Compound, Space group, Method, Plasma frequency [eV], Rms Fermi velocity [×10⁵ m/s], Resistivity times mean free path [×10⁻¹⁶ Ω m²], Lowest plasma frequency [eV], Highest plasma frequency [eV], Resistivity times mean free path along best axis [×10⁻¹⁶ Ω m²]
Ga8Pd3Mg3, Immm, r²SCAN, 5.07, 7.82, 15.6, 4.10, 5.71, 12.3